DFT results

harmonic transition-state theory on RPBE//rev-vdW-DF2 run on reaction Ru(Me-amd)2(CO)2* → Ru(CH3NC(CH3)NCH2)(Me-amd)(CO)2* + H* on Ru(0001) precovered with 5.7 NH per nm², 1.59 nm² cell, Me-amd: N,N'-dimethylacetamidinate (remark: may be too fast, as any rise to the separated fragments isn't counted) finished: log10 γ (reaction probability per gas-phase collision with the surface, no blocking by the layer, 300 °C) = -24.9
harmonic transition-state theory on rev-vdW-DF2 run on the reaction H2O* → OH* + H* on Mo(321) precovered with 3.0 (CH3)3CN per nm², 1.67 nm² cell (remark: this method missed its lab check on clean surfaces' barriers; the layer has a lower arrangement that the search missed; counts from the reactant's rearranged layer; the top may be too high, as its layer is in a higher form than the reactant's; the search may have missed a lower arrangement of the layer; any barrier to entering the layer is left out) finished: log10 γ (reaction probability per gas-phase collision with the surface, no blocking by the layer, 300 °C) = 0.0
harmonic transition-state theory on rev-vdW-DF2 run on the reaction AlH3(N(CH3)3)* → AlH2(N(CH3)3)* + H* on Ir(111) precovered with 6.8 Cl per nm², 1.03 nm² cell (remark: this method missed its lab check on clean surfaces' barriers; the saddle has no imaginary mode on a rigid slab; may be too fast, as any rise to the separated fragments isn't counted) finished: log10 γ (reaction probability per gas-phase collision with the surface, no blocking by the layer, 300 °C) = 0.0
harmonic transition-state theory on optB88-vdW//rev-vdW-DF2 run on step Rh(acac)3* → Rh(CH3C(O)CHC(CH2)O)(acac)2* + H* on the (211) face of rhodium precovered by 11.2 B atoms per nm², 1.78 nm² cell, acac: acetylacetonate (remark: the same calculation in rev-vdW-DF2 missed its lab check on clean surfaces' barriers; may be too fast, as any rise to the separated fragments isn't counted) finished: log10 of the reactive sticking coefficient at 300 °C = 0.0